Relaxed structures from a DFT study of the fcc Ir(111) / 7 atomic planes of hcp Ru(0001) / fcc Ir(111) junction

They can include metastable forms and reference structures, such as a clean host or a free molecule. Learned potentials proposed many of the starting structures, and made any amorphous part.

The stack (Ir40Ru28), relaxed in r2SCAN under constraints:
68
Lattice="5.428 0 0 -2.714 4.7008 0 0 0 48" pbc="T T F"
Ir 0 1.567 6.5
Ir 2.714 1.567 6.5
Ir -1.357 3.917 6.5
Ir 1.357 3.917 6.5
Ir 1.357 0.783 8.722
Ir 4.071 0.783 8.722
Ir 0 3.134 8.722
Ir 2.714 3.134 8.722
Ir -1.356 2.349 10.923
Ir 1.358 2.349 10.923
Ir -2.713 4.7 10.923
Ir 0.001 4.7 10.923
Ir 0 1.567 13.149
Ir 2.714 1.567 13.149
Ir -1.357 3.917 13.149
Ir 1.357 3.917 13.149
Ir 1.357 0.783 15.402
Ir 4.071 0.783 15.402
Ir 0 3.133 15.402
Ir 2.714 3.133 15.402
Ru -1.356 2.349 17.577
Ru 1.358 2.349 17.577
Ru -2.713 4.7 17.577
Ru 0.001 4.7 17.577
Ru 1.358 0.783 19.684
Ru 4.072 0.783 19.684
Ru 0.001 3.133 19.684
Ru 2.715 3.133 19.684
Ru 0.001 0.001 21.808
Ru 2.715 0.001 21.808
Ru -1.356 2.351 21.808
Ru 1.358 2.351 21.808
Ru 1.356 0.785 23.94
Ru 4.07 0.785 23.94
Ru -0.001 3.136 23.94
Ru 2.713 3.136 23.94
Ru 0.001 0.001 26.072
Ru 2.715 0.001 26.072
Ru -1.356 2.351 26.072
Ru 1.358 2.351 26.072
Ru 1.357 0.783 28.195
Ru 4.071 0.783 28.196
Ru 0 3.133 28.195
Ru 2.714 3.133 28.196
Ru 1.357 2.35 30.303
Ru 4.071 2.35 30.303
Ru 0 4.7 30.303
Ru 2.714 4.7 30.303
Ir 1.357 0.783 32.477
Ir 4.071 0.783 32.477
Ir 0 3.133 32.477
Ir 2.714 3.133 32.477
Ir 0 1.567 34.73
Ir 2.714 1.567 34.73
Ir -1.357 3.918 34.73
Ir 1.357 3.918 34.73
Ir 0.002 0 36.956
Ir 2.716 0 36.956
Ir -1.355 2.35 36.956
Ir 1.359 2.35 36.956
Ir 1.358 0.784 39.156
Ir 4.072 0.784 39.156
Ir 0.001 3.135 39.156
Ir 2.715 3.135 39.156
Ir 0.001 1.568 41.378
Ir 2.715 1.568 41.378
Ir -1.356 3.918 41.378
Ir 1.358 3.918 41.378

The stack (Ir40Ru28), relaxed in r2SCAN under constraints:
68
Lattice="5.428 0 0 -2.714 4.7008 0 0 0 48" pbc="T T F"
Ir 0 1.567 6.5
Ir 2.714 1.567 6.5
Ir -1.357 3.917 6.5
Ir 1.357 3.917 6.5
Ir 1.357 0.783 8.722
Ir 4.071 0.783 8.722
Ir 0 3.134 8.722
Ir 2.714 3.134 8.722
Ir -1.356 2.349 10.923
Ir 1.358 2.349 10.923
Ir -2.713 4.7 10.923
Ir 0.001 4.7 10.923
Ir 0 1.567 13.148
Ir 2.714 1.567 13.148
Ir -1.357 3.917 13.148
Ir 1.357 3.917 13.148
Ir 1.356 0.783 15.402
Ir 4.07 0.783 15.402
Ir -0.001 3.134 15.402
Ir 2.713 3.134 15.402
Ru 1.356 2.35 17.576
Ru 4.07 2.35 17.576
Ru -0.001 4.7 17.576
Ru 2.713 4.7 17.576
Ru 1.355 0.784 19.685
Ru 4.069 0.784 19.685
Ru -0.002 3.134 19.685
Ru 2.712 3.134 19.685
Ru 2.712 0.001 21.809
Ru 5.426 0.001 21.809
Ru 1.355 2.352 21.809
Ru 4.069 2.352 21.809
Ru 1.354 0.786 23.939
Ru 4.068 0.786 23.939
Ru -0.003 3.136 23.939
Ru 2.711 3.136 23.939
Ru 2.713 0.001 26.073
Ru 5.427 0.001 26.073
Ru 1.356 2.352 26.073
Ru 4.07 2.352 26.073
Ru 1.354 0.784 28.199
Ru 4.068 0.784 28.199
Ru -0.003 3.135 28.199
Ru 2.711 3.135 28.199
Ru 2.711 0 30.301
Ru 5.425 0 30.301
Ru 1.354 2.351 30.301
Ru 4.068 2.351 30.301
Ir 1.352 0.783 32.476
Ir 4.066 0.783 32.476
Ir -0.005 3.134 32.476
Ir 2.709 3.134 32.476
Ir 1.352 2.35 34.717
Ir 4.066 2.35 34.717
Ir -0.005 4.7 34.717
Ir 2.709 4.7 34.717
Ir -0.005 1.565 36.942
Ir 2.709 1.565 36.942
Ir -1.362 3.916 36.942
Ir 1.352 3.916 36.942
Ir 1.353 0.783 39.144
Ir 4.067 0.783 39.144
Ir -0.004 3.133 39.144
Ir 2.71 3.133 39.144
Ir 1.353 2.35 41.366
Ir 4.067 2.35 41.366
Ir -0.004 4.7 41.366
Ir 2.71 4.7 41.366

The stack (Ir40Ru28), relaxed in r2SCAN under constraints:
68
Lattice="5.428 0 0 -2.714 4.7008 0 0 0 48" pbc="T T F"
Ir 0 1.567 6.5
Ir 2.714 1.567 6.5
Ir -1.357 3.917 6.5
Ir 1.357 3.917 6.5
Ir 1.357 0.783 8.722
Ir 4.071 0.783 8.722
Ir 0 3.134 8.722
Ir 2.714 3.134 8.722
Ir 0 0.001 10.924
Ir 2.714 0.001 10.924
Ir -1.357 2.351 10.924
Ir 1.357 2.351 10.924
Ir 0 1.567 13.15
Ir 2.714 1.567 13.15
Ir -1.357 3.917 13.15
Ir 1.357 3.917 13.15
Ir 1.357 0.783 15.391
Ir 4.071 0.783 15.391
Ir 0 3.133 15.391
Ir 2.714 3.133 15.391
Ru 0 1.566 17.567
Ru 2.714 1.566 17.567
Ru -1.357 3.916 17.567
Ru 1.357 3.916 17.567
Ru 1.358 0.781 19.669
Ru 4.072 0.781 19.669
Ru 0.001 3.132 19.669
Ru 2.715 3.132 19.669
Ru 0.001 1.564 21.796
Ru 2.714 1.564 21.796
Ru -1.357 3.914 21.796
Ru 1.358 3.914 21.796
Ru 1.359 0.78 23.928
Ru 4.073 0.78 23.928
Ru 0.002 3.13 23.928
Ru 2.716 3.13 23.928
Ru 0 1.564 26.06
Ru 2.714 1.564 26.06
Ru -1.357 3.914 26.06
Ru 1.357 3.914 26.06
Ru 1.358 0.781 28.187
Ru 4.072 0.781 28.187
Ru 0.001 3.132 28.187
Ru 2.715 3.132 28.187
Ru -0.001 1.566 30.289
Ru 2.713 1.566 30.289
Ru -1.358 3.916 30.289
Ru 1.356 3.916 30.289
Ir 1.356 0.783 32.464
Ir 4.07 0.783 32.464
Ir -0.001 3.133 32.464
Ir 2.713 3.133 32.464
Ir -0.001 1.567 34.705
Ir 2.713 1.567 34.705
Ir -1.358 3.918 34.705
Ir 1.356 3.918 34.705
Ir 0 0.001 36.93
Ir 2.714 0.001 36.93
Ir -1.357 2.351 36.93
Ir 1.357 2.351 36.93
Ir 1.356 0.784 39.132
Ir 4.07 0.784 39.132
Ir -0.001 3.134 39.132
Ir 2.713 3.134 39.132
Ir -0.001 1.567 41.354
Ir 2.713 1.567 41.354
Ir -1.358 3.918 41.354
Ir 1.356 3.918 41.354

The stack (Ir40Ru28), relaxed in r2SCAN under constraints:
68
Lattice="5.428 0 0 -2.714 4.7008 0 0 0 48" pbc="T T F"
Ir 0 1.567 6.5
Ir 2.714 1.567 6.5
Ir -1.357 3.917 6.5
Ir 1.357 3.917 6.5
Ir 1.357 0.783 8.722
Ir 4.071 0.783 8.722
Ir 0 3.134 8.722
Ir 2.714 3.134 8.722
Ir 0 0.001 10.924
Ir 2.714 0.001 10.924
Ir -1.357 2.351 10.924
Ir 1.357 2.351 10.924
Ir 0 1.567 13.15
Ir 2.714 1.567 13.15
Ir -1.357 3.917 13.15
Ir 1.357 3.917 13.15
Ir 1.356 0.783 15.391
Ir 4.07 0.783 15.391
Ir -0.001 3.134 15.391
Ir 2.713 3.134 15.391
Ru -0.002 1.566 17.567
Ru 2.712 1.566 17.567
Ru -1.359 3.917 17.567
Ru 1.355 3.917 17.567
Ru 1.355 0.783 19.669
Ru 4.069 0.783 19.669
Ru -0.002 3.133 19.669
Ru 2.712 3.133 19.669
Ru -0.003 1.565 21.795
Ru 2.711 1.565 21.795
Ru -1.36 3.916 21.795
Ru 1.354 3.916 21.795
Ru 1.356 0.781 23.929
Ru 4.07 0.781 23.929
Ru -0.001 3.131 23.929
Ru 2.713 3.131 23.929
Ru -0.002 1.565 26.059
Ru 2.712 1.565 26.059
Ru -1.359 3.916 26.059
Ru 1.355 3.916 26.059
Ru 1.354 0.783 28.183
Ru 4.068 0.783 28.183
Ru -0.003 3.133 28.183
Ru 2.711 3.133 28.183
Ru -0.004 1.567 30.291
Ru 2.71 1.567 30.291
Ru -1.361 3.917 30.291
Ru 1.353 3.917 30.291
Ir 1.353 0.783 32.465
Ir 4.067 0.783 32.465
Ir -0.004 3.134 32.465
Ir 2.71 3.134 32.465
Ir 1.352 2.35 34.718
Ir 4.066 2.35 34.718
Ir -0.005 4.7 34.718
Ir 2.709 4.7 34.718
Ir -0.005 1.567 36.943
Ir 2.709 1.567 36.943
Ir -1.362 3.918 36.943
Ir 1.352 3.918 36.943
Ir 1.353 0.783 39.144
Ir 4.067 0.783 39.144
Ir -0.004 3.133 39.144
Ir 2.71 3.133 39.144
Ir 1.353 2.35 41.366
Ir 4.067 2.35 41.366
Ir -0.004 4.7 41.366
Ir 2.71 4.7 41.366

The stack (Ir40Ru28), relaxed in r2SCAN under constraints:
68
Lattice="5.428 0 0 -2.714 4.7008 0 0 0 48" pbc="T T F"
Ir 0 1.567 6.5
Ir 2.714 1.567 6.5
Ir -1.357 3.917 6.5
Ir 1.357 3.917 6.5
Ir 1.357 0.783 8.722
Ir 4.071 0.783 8.722
Ir 0 3.134 8.722
Ir 2.714 3.134 8.722
Ir 0 0.001 10.924
Ir 2.714 0.001 10.924
Ir -1.357 2.351 10.924
Ir 1.357 2.351 10.924
Ir 0 1.567 13.15
Ir 2.714 1.567 13.15
Ir -1.357 3.917 13.15
Ir 1.357 3.917 13.15
Ir 1.357 0.783 15.391
Ir 4.071 0.783 15.391
Ir 0 3.134 15.391
Ir 2.714 3.134 15.391
Ru -0.001 1.566 17.567
Ru 2.713 1.566 17.567
Ru -1.358 3.916 17.567
Ru 1.356 3.916 17.567
Ru 1.356 0.782 19.668
Ru 4.07 0.782 19.668
Ru -0.001 3.133 19.668
Ru 2.713 3.133 19.668
Ru -0.002 1.565 21.795
Ru 2.712 1.565 21.795
Ru -1.359 3.915 21.795
Ru 1.355 3.915 21.795
Ru 1.357 0.781 23.929
Ru 4.071 0.781 23.929
Ru 0 3.131 23.929
Ru 2.714 3.131 23.929
Ru -0.001 1.565 26.058
Ru 2.713 1.565 26.058
Ru -1.358 3.915 26.058
Ru 1.356 3.915 26.058
Ru 1.355 0.782 28.183
Ru 4.069 0.782 28.183
Ru -0.002 3.132 28.183
Ru 2.712 3.132 28.183
Ru -0.003 1.566 30.295
Ru 2.711 1.566 30.295
Ru -1.36 3.916 30.295
Ru 1.354 3.916 30.295
Ir 1.352 0.783 32.456
Ir 4.066 0.783 32.456
Ir -0.005 3.134 32.456
Ir 2.709 3.134 32.456
Ir 1.354 2.348 34.723
Ir 4.068 2.348 34.723
Ir -0.003 4.698 34.723
Ir 2.711 4.698 34.723
Ir 1.353 0.781 36.955
Ir 4.067 0.781 36.955
Ir -0.004 3.132 36.955
Ir 2.71 3.132 36.955
Ir -0.005 1.566 39.147
Ir 2.709 1.566 39.147
Ir -1.362 3.916 39.147
Ir 1.352 3.916 39.147
Ir 1.352 2.349 41.369
Ir 4.066 2.349 41.369
Ir -0.005 4.699 41.369
Ir 2.709 4.699 41.369

The stack (Ir40Ru28), relaxed in r2SCAN under constraints:
68
Lattice="5.428 0 0 -2.714 4.7008 0 0 0 48" pbc="T T F"
Ir 0 1.567 6.5
Ir 2.714 1.567 6.5
Ir -1.357 3.917 6.5
Ir 1.357 3.917 6.5
Ir 1.357 0.783 8.722
Ir 4.071 0.783 8.722
Ir 0 3.134 8.722
Ir 2.714 3.134 8.722
Ir 0 0.001 10.924
Ir 2.714 0.001 10.924
Ir -1.357 2.351 10.924
Ir 1.357 2.351 10.924
Ir 0 1.567 13.15
Ir 2.714 1.567 13.15
Ir -1.357 3.918 13.15
Ir 1.357 3.918 13.15
Ir 1.357 0.783 15.391
Ir 4.071 0.783 15.391
Ir 0 3.133 15.391
Ir 2.714 3.133 15.391
Ru 0 1.566 17.566
Ru 2.714 1.566 17.566
Ru -1.357 3.916 17.566
Ru 1.357 3.916 17.566
Ru 1.358 0.781 19.669
Ru 4.072 0.781 19.669
Ru 0.001 3.132 19.669
Ru 2.715 3.132 19.669
Ru 0.001 1.564 21.797
Ru 2.715 1.564 21.797
Ru -1.356 3.914 21.797
Ru 1.358 3.914 21.797
Ru 1.359 0.78 23.928
Ru 4.073 0.78 23.928
Ru 0.002 3.131 23.928
Ru 2.716 3.131 23.928
Ru 0.001 1.564 26.058
Ru 2.715 1.564 26.058
Ru -1.356 3.914 26.058
Ru 1.358 3.914 26.058
Ru 1.359 0.781 28.189
Ru 4.072 0.781 28.189
Ru 0.002 3.131 28.189
Ru 2.716 3.131 28.189
Ru 0.001 1.565 30.294
Ru 2.715 1.565 30.294
Ru -1.356 3.916 30.294
Ru 1.358 3.916 30.294
Ir 1.358 0.783 32.454
Ir 4.072 0.783 32.454
Ir 0.001 3.134 32.454
Ir 2.715 3.134 32.454
Ir 0.001 1.567 34.71
Ir 2.715 1.567 34.71
Ir -1.356 3.918 34.71
Ir 1.358 3.918 34.71
Ir 1.359 0.784 36.939
Ir 4.073 0.784 36.939
Ir 0.002 3.135 36.939
Ir 2.716 3.135 36.939
Ir 0.004 0.001 39.135
Ir 2.718 0.001 39.135
Ir -1.353 2.351 39.135
Ir 1.361 2.351 39.135
Ir 0.004 1.568 41.357
Ir 2.718 1.568 41.357
Ir -1.353 3.918 41.357
Ir 1.361 3.918 41.357

One of the parted halves (Ir20Ru28), relaxed in r2SCAN with the first 8 atoms held:
48
Lattice="5.428 0 0 -2.714 4.7008 0 0 0 48" pbc="T T F"
Ir 0 1.567 6.5
Ir 2.714 1.567 6.5
Ir -1.357 3.917 6.5
Ir 1.357 3.917 6.5
Ir 1.357 0.783 8.722
Ir 4.071 0.783 8.722
Ir 0 3.134 8.722
Ir 2.714 3.134 8.722
Ir -1.355 2.349 10.922
Ir 1.359 2.349 10.922
Ir -2.712 4.7 10.922
Ir 0.002 4.7 10.922
Ir 0.001 1.566 13.148
Ir 2.715 1.566 13.148
Ir -1.356 3.917 13.148
Ir 1.358 3.917 13.148
Ir 1.359 0.782 15.4
Ir 4.073 0.782 15.4
Ir 0.002 3.132 15.4
Ir 2.716 3.132 15.4
Ru -1.354 2.348 17.575
Ru 1.36 2.348 17.575
Ru -2.711 4.698 17.575
Ru 0.003 4.698 17.575
Ru 1.359 0.782 19.684
Ru 4.073 0.782 19.684
Ru 0.002 3.132 19.684
Ru 2.716 3.132 19.684
Ru 0.001 0 21.805
Ru 2.715 0 21.806
Ru -1.356 2.35 21.805
Ru 1.358 2.35 21.806
Ru 1.358 0.784 23.937
Ru 4.072 0.784 23.937
Ru 0.001 3.135 23.937
Ru 2.715 3.135 23.937
Ru 0.003 0 26.074
Ru 2.717 0 26.074
Ru -1.354 2.351 26.074
Ru 1.36 2.351 26.074
Ru 1.359 0.781 28.205
Ru 4.073 0.781 28.205
Ru 0.002 3.132 28.205
Ru 2.715 3.132 28.205
Ru -1.354 2.347 30.246
Ru 1.36 2.347 30.245
Ru -2.71 4.697 30.246
Ru 0.003 4.697 30.246

One of the parted halves (Ir20), relaxed in r2SCAN with the first 8 atoms held:
20
Lattice="5.428 0 0 -2.714 4.7008 0 0 0 48" pbc="T T F"
Ir 1.358 0.784 39.156
Ir 4.072 0.784 39.156
Ir 0.001 3.135 39.156
Ir 2.715 3.135 39.156
Ir 0.001 1.568 41.378
Ir 2.715 1.568 41.378
Ir -1.356 3.918 41.378
Ir 1.358 3.918 41.378
Ir 1.363 0.787 32.549
Ir 4.077 0.787 32.549
Ir 0.006 3.137 32.549
Ir 2.721 3.137 32.549
Ir 0.008 1.571 34.723
Ir 2.722 1.572 34.723
Ir -1.349 3.922 34.723
Ir 1.365 3.922 34.723
Ir 0.004 0.003 36.944
Ir 2.718 0.003 36.944
Ir -1.353 2.353 36.944
Ir 1.361 2.353 36.944
